Calculated properties

compound	space group	method	remark	result
Lu3In3Se2S4	P1, #1	PBEsol	doubtful	effective mass of electrons 0.33 m_e
PdAuSn6	R-3	PBEsol	-	N(E) within ~0.2 eV of EF 0.424 states/eV per atom